{"compound": "GaSc3AlN5", "space_group": "No. 1", "method": "LDA", "remark": "doubtful: it includes the strain energy of another functional's geometry", "enthalpy of mixing ΔH_mix from the I-4 end members GaAl4N5 and GaSc4N5 [meV atom⁻¹]": 33.80}